DFT results

| crystal | symmetry | method | relative DMFT spectral weight of the magnetic ions at the poorer gap edge (taken as 0 for no gap or a gap set by a wide band) [%] |
|---|---|---|---|
| tetragonal AlTi5Sb2 | I4/mcm, tetragonal | r²SCAN+DMFT at 600 K with a fixed double counting | 0.00 |